DFT results

transition state of the gas-phase oxygen transfer Ru(CH3)Cp(CO) + N2O → RuO(CH3)Cp(CO) + N2, step 1 of 2 along the triplet reaction coordinate; ωB97X-D3(BJ); distance between the N and O atoms whose bond is broken in the reaction 1.28 angstrom; bond order (Mayer) of the N–O bond broken on going from reactants to products 1.23; ruthenium–oxygen distance for the bond that the reaction forms 2.41 angstrom; MBO(Ru–O) for the bond formed during the reaction 0.33